Calculated properties

Task: estimate the DFT (PBEsol) result for the (11-20) surface of CaHgO2 (space group R-3m) (7.1 Å film).
Answer: theoretical smallest direct gap 2.599 eV

Task: estimate the HISS+SOC result for the (11-20) surface of K6O2Se (space group P-31m) (13.8 Å film).
Answer: theoretical smallest direct gap 2.249 eV

Q: What does HSE12 give for ClIPb (space group No. 156)?
A: The theoretical smallest direct gap is 3.721 eV.

Task: estimate the HSE06 hybrid DFT result for a (11-20) film of Cl2CuK (thickness t ≈ 10 Å (ordered-cell indices), Rb substitution at the outermost K sites).
Answer: theoretical smallest direct gap 4.770 eV